DFT results

crystal, space group, system, observed, theory, remark, result
rock-salt magnesium selenide, Fm-3m, "Ta_Mg, on 1 of 27 sublattice sites", -, PBEsol, -, ΔE_sub 3.65 eV
hexagonal BaMn3As3, P6_3/m, "(10-10) surface plane, 15.0 Å thick", -, r2SCAN, -, average DOS within approximately ±0.2 eV of the Fermi level 0.485 states/eV per atom; spin polarisation in the vicinity of the Fermi level 12.30 %; max. atomic spin moment m_s 3.984 μ_B
cubic MgLa2Al, Fm-3m, "(110) surface plane, 5.4 Å thick", -, r2SCAN, -, mean distance to the closest neighbouring atom 3.262 Å; slab thickness d between the centres of the outermost atoms 3.257 Å; shortest interatomic distance 3.233 Å
rhombohedral LaYPS, R3m, -, -, r2SCAN, -, average DOS within approximately ±0.4 eV of the Fermi level 0.319 states/eV per atom
Ti6Nb3FeCo2, Cmmm, -, -, PBEsol, -, total magnetic moment per atom 0.09 Bohr magnetons per atom
rhombohedral Ti2WNb2C5, R3m, "neutral V_C (next to 3 Nb and 3 Ti), 40-atom simulation cell, with respect to the elemental phases", -, HSE06, doubtful: it includes the strain energy of another functional's geometry, ΔE_f 0.58 eV
α-cristobalite silicon dioxide, P4_12_12, "Fe_Si, 12.5% Fe-doped", undoped SiO2 (phase not stated): band gap 8.8 eV, DSH, doubtful, theoretical widest band gap in the vicinity of the Fermi level 5.260 eV
tetragonal CaNi4Sb2, P4_2/mnm, "(100) surface plane, 11.3 Å thick", -, PBEsol+DMFT, -, highest long-lived on-site d-electron moment in the paramagnetic (PM) phase 0.203 μ_B; largest instantaneous d-shell magnetic moment 0.994 μ_B; ratio of the quasiparticle effective mass to the band mass 1.531
L21 UNi2In, -, -, -, PBEsol, -, average DOS within approximately ±0.2 eV of the Fermi level 1.501 states/eV per atom; average Fermi velocity 1.888 10⁵ m/s
Y2Pd2Ga, P4/mbm, "(101) surface, 11.5 Å film", -, r2SCAN, -, average DOS within approximately ±0.2 eV of the Fermi level 0.585 states/eV per atom
Ti, P6/mmm, "Co substituting for Ti (11-fold site), 1 in 36", -, HSE06, -, ΔE_sub 0.62 eV
trigonal CoCu2Al3, P3m1, -, -, LDA, doubtful: it includes the strain energy of another functional's geometry, formation enthalpy -0.13 eV atom⁻¹
LaIrSbO6, P312, -, -, PBEsol, -, average DOS within approximately ±0.4 eV of the Fermi level 0.477 states/eV per atom; spin polarisation in the vicinity of the Fermi level -39.93 %; max. atomic spin moment m_s 0.509 μ_B
Ga2SeS, R3m, -, -, SevenNet-l3i5+D3(BJ) (machine-learned potential), -, mean atomic volume 23.1 A^3/atom
orthorhombic ScNbB3, Cmcm, "(001) surface plane, 10.9 Å thick", -, r2SCAN, -, specific surface energy 3.31 J m-2
PbBiO2F, P21/m, -, -, r2SCAN, -, m_e* 0.57 mₑ
monoclinic Ba6NO3F2, C2/m, "neutral V_Ba (site 2 of 2), 36-atom supercell", -, LDA, -, average DOS within approximately ±0.4 eV of the Fermi level 0.137 states/eV per atom
Mo10B5C, Cmme, middle pair, -, r2SCAN, -, d_min(C–C) 4.135 Å
SrV3O7, Pmmn, "P substituting for O (2-fold site), 1 in 28", -, PBEsol, -, total spin magnetic moment of the cell 11 μ_B; max. atomic spin moment m_s 0.736 μ_B
monoclinic Hg2Zn3Se5, Cm, "neutral Zn_Hg, 30-atom simulation cell, with respect to the elemental phases", -, r2SCAN+SOC, doubtful: it includes the strain energy of another functional's geometry, ΔE_f -1.02 eV
orthorhombic Lu5Si3O, Fmmm, "neutral V_Lu (17-fold site), 36-atom supercell", -, OFR2, -, average DOS within approximately ±0.4 eV of the Fermi level 0.447 states/eV per atom
tetragonal AuAl, P4/nmm, "(001) surface plane, 10.5 Å thick", -, r2SCAN, -, mean distance to the closest neighbouring atom 2.549 Å; slab thickness d between the centres of the outermost atoms 8.428 Å; shortest interatomic distance 2.481 Å
tetragonal AuSn, P4/mmm, -, "AuSn (B8_1, P63/mmc): band gap 0 eV (a metal, no gap)", PBEsol, -, theoretical E_g 0.00 eV
cubic Hf2Ru6C, Fm-3m, "(111) surface plane, 18.3 Å thick", -, r2SCAN, -, average DOS within approximately ±0.2 eV of the Fermi level 0.974 states/eV per atom